First-principles data

Task: estimate the HSE06 result for a substitutional N impurity at the O site in β-Ga₂O₃ [C2/m, No. 12] (3-coordinate O site, mean O–Ga bond length 1.91 Å, spin-only moments 0 μB (charge +3) and 1 μB (charge +2), charge +3 in a higher-lying local minimum) (remark: one charge is never the lowest (negative U); a lower electronic state was found; the host also self-traps holes; such energies were too low in their lab check).
Answer: vertical valence-band-to-defect transition energy, initial charge +3 2.19 eV

Task: estimate the transition-state theory on rev-vdW-DF2//r²SCAN+rVV10 result for the reaction O-H* + Ru(tmm)(CO)3 → O-Ru(CO)3(tmm·H)* (Ru(tmm)(CO)3 = tricarbonyl(trimethylenemethane)ruthenium) at a full inhibitor layer of methanesulfonic acid (bound by MeSO3H + OH* → CH3SO3* + H2O; 3.4 per nm²), less one molecule per cell, on a-SiO₂ with an OH site density of 4.1 sites/nm² (supercell area 1.45 nm², p_gas = 10 Pa) (remark: not checked against measurements; from a constrained structure, not a true saddle; one patch of a glass that a learned potential made; the slab has a lower form; with estimated vibrations).
Answer: Arrhenius E_a of the reaction from the adsorbed state at 250 °C 1.41 eV, log10 of the rate constant from the adsorbed state in s⁻¹ at 250 °C -1.7, log10 of the reverse rate constant in s⁻¹ at 250 °C 7.5 and log10 of the forward rate per site in s⁻¹ at 250 °C, ignoring the reverse reaction -8.9

Task: estimate the transition-state theory on r²SCAN+rVV10 result for the reaction Ga-O + H2 → Ga-H + H-O of one molecule with one Ga-O bond in amorphous InGaZnO4 (at one 2.13 Å bond picked for a low transition state, with the attacked Ga bonded to 5 O, and the leaving O to 2 Zn, 1 In and 1 Ga at angles of 93°, 121° and 129° to the bond) (remark: not checked against measurements; a learned potential made the glass; may be several orders of magnitude too high; the search is unsure in glasses with a metal; reducing the cations instead may be far more favourable; no tunnelling or back reaction).
Answer: log10 of the reaction rate constant k in s⁻¹ at 25 °C, starting from the molecular precursor state beside the bond 5.1 and log10 per-bond rate (s⁻¹, equilibrated with 1 bar of gas, 25 °C) -11.4

Q: What does PBEsol ΔSCF on r²SCAN+rVV10 geometries give for a surface Ru atom (bonded to 9 Ru, and to Cl and W of the adsorbate; 0.1 Å above the adsorbate-free surface's top heavy atom; one of 2 alike) beside reacted WCl5 (split into Cl3W (on Ru) and 2 × Cl (on Ru)) on pristine Ru(0001) (surface concentration Γ = 0.99 nm⁻²) (remark: its lab check passed, but had no case like this; other products may be lower)?
A: The Ru 3d5/2 core-level binding energy (CLBE, Fermi-level reference, aligned to one measured peak) is 279.72 eV and the E_B(Ru 3d5/2) − E_B(substrate Ru 3d5/2) is -0.27 eV.

Task: estimate the HSE06 on r²SCAN geometries result for an In atom (bonded to 6 O; 2.49 Å from the defect) at interstitial H (charge +1; as a hydroxyl; nearest metals Ga at 2.4 Å, In at 2.5 Å, Zn at 2.8 Å, Ga at 2.9 Å and In at 3.4 Å) in non-crystalline In–Ga–Zn oxide with [In]:[Ga]:[Zn] = 2:2:1 (remark: such values missed their lab check, which had only other elements; a learned potential made the glass).
Answer: ¹¹⁵In NMR quadrupolar coupling parameter C_Q 313 MHz

Task: estimate the transition-state theory on PBEsol with r²SCAN+rVV10's prefactor result for a single Ag adatom on Si(111), with one H on each top Si atom (remark: the same calculation in r2SCAN+rVV10 missed its lab check on barriers).
Answer: rate constant k_hop(25 °C) per path, easiest direction 7.2e+08 s⁻¹, rate constant k_hop(100 °C) per path, easiest direction 3.6e+09 s⁻¹, rate constant k_hop(250 °C) per path, easiest direction 2.2e+10 s⁻¹ and rate constant k_hop(400 °C) per path, easiest direction 6.1e+10 s⁻¹

Task: estimate the transition-state theory on optB88-vdW//r²SCAN+rVV10 result for the reaction MoCl5 → MoCl4* + Cl* at a full inhibitor layer of bis(dimethylamino)dimethylsilane (bound by SiMe2(NMe2)2 → SiC6H17N2* + ½ H2; 2.0 per nm²) on bare Mo(110) surface (supercell area 1.54 nm², p_gas = 10 Pa) (remark: not checked against measurements; from a constrained structure, not a true saddle; other bonds change too; the inhibitors move aside, over an unknown barrier; with estimated vibrations).
Answer: log10 of the reverse rate constant in s⁻¹ at 400 °C 5.8

Q: What does rev-vdW-DF2 give for the surface reaction Al(CH₃CH(CH₂)CH₃)2I(ads) → Al(CH₃CH(CH₂)CH₃)2(ads) + I(ads) on Al₃Ta(110) with Al termination (remark: this method puts whole depositions too far uphill)?
A: The reaction energy for separately adsorbed reactants and products is 0.07 eV.